{"compound": "substrate-free SnO2 film (tetragonal rutile, P42/mnm) with (110) orientation and 4 layers of cations", "system": "2×1 cell, with 2 × (O added as a peroxide) on each face per 43 Å² cell", "method": "r2SCAN+rVV10", "remark": "not checked against measurements; rough", "E(triplet) − E(singlet) [eV]": 1.7}